Calculated properties

When rhombohedral InNi₃Mg₂ (#166) is calculated with HSE06, the density of states within about 0.2 eV of the Fermi level is 0.379 states/eV per atom.

When Ca2Co3Au (R-3m) (-1% biaxial strain in the (10-10) plane) is calculated with r2SCAN, the density of states within about 0.2 eV of the Fermi level is 0.608 states/eV per atom, the spin polarisation near the Fermi level is -59.69 %, the largest spin moment on one atom is 1.673 μB, the energy relative to the unstrained cell is 1.687 meV/atom and the mean in-plane stress, positive in tension is -1.579 GPa.